DFT results

aqueous oxidation of the Si-Si bond of SiF-Si at a corner of a ten-atom cage cut from silicon and capped with H, as on a (111) face (a cluster model of silicon) by H2SO5, 3 extra waters included explicitly, relative to the preassociated etchant at 1 M, single-step oxidation path by r2SCAN-D4/SMD//B3LYP-D4 (remark: this method missed its lab check; the change with temperature is unreliable) -> log10 of the Eyring rate constant per bond (s⁻¹) at 80 °C and 1 M preassociated etchant 0.1, log10 of the Eyring rate constant per bond (s⁻¹) at 130 °C and 1 M preassociated etchant 0.4
Si-H bond oxidation by aqueous ClO⁻ (SiGe cluster model SiH(GeH3)2-H), 3 additional explicit water molecules, 1 M etchant, stepwise oxidation by r2SCAN-D4/SMD//B3LYP-D4 (remark: this method missed its lab check; the change with temperature is unreliable; only the oxidant's O transfer was searched, and its Cl transfer may be much faster) -> log₁₀(k_TST/s⁻¹) per bond (80 °C, [etchant] = 1 M) 4.6
H2SO4-mediated Ga–N bond scission in the GaN model cluster Ga(OH)2(H2O)-NHGa(OH)2(H2O) in water, 3 additional explicit water molecules, 1 M preassociated etchant, incoming ligand binds to the metal first by PBE0-D3(BJ)/SMD//B3LYP-D4 (remark: this method missed its lab check; the change with temperature is unreliable; the metal has fewer neighbors than in many solids, so may react far more easily than its film; the metal may hold too few waters; ωB97M-V's barriers on metals are below measured ones; forms with a further bridge, which can be much lower, were left out) -> log10 of the Eyring rate constant per bond (s⁻¹) at 80 °C and 1 M preassociated etchant 2.7, log10 of the Eyring rate constant per bond (s⁻¹) at 160 °C and 1 M preassociated etchant 4.7
aqueous cleavage of the Si-Si bond of SiH(OSiH3)(SiH3)-SiH3 (a cluster model of silicon's native oxide) by water (helped by NH3), 3 additional explicit H₂O, etchant at 1 mol L⁻¹, associative reaction path by PBE0-D3(BJ)/SMD//B3LYP-D4 (remark: this method missed its lab check; the change with temperature is unreliable) -> log₁₀(k_TST/s⁻¹) per bond (80 °C, [etchant] = 1 M) 3.3